Computed values

## fluorinated monoclinic HfO2(-111), with 18.3 F per nm², I atom (in HfI3; bonded to Hf; one of 3 alike) of reacted HfI4 (split into HfI3 (on F) and I (on Hf)), coverage 0.76 per nm²
r²SCAN+rVV10 results
remark: the surface is metastable, as it has a lower form; other products may be lower
I-Hf bond distance: 2.69 angstrom
height above the topmost non-hydrogen atom of the adsorbate-free surface: 2.3 angstrom

## Ir(111), with a quarter layer of O in fcc hollows (2×2), I atom (in HfI3; bonded to Hf) of reacted HfI4 (split into HfI3 (on Ir and O) and I (on Ir)), coverage 0.98 per nm²
r²SCAN+rVV10 results
remark: other products may be lower
I-Hf bond distance: 2.75 angstrom
height above the topmost non-hydrogen atom of the adsorbate-free surface: 4.1 angstrom